With r²SCAN, we obtain for a dilute Al solute in monoclinic Hf2NbC2 (space group C2/c) an enthalpy of solution of Al substituting for C of 3.55 eV, a solution energy of Al on the C site at saturation of 4.60 eV and a misfit volume of substitutional aluminum on the carbon sublattice of 12.7 Å³.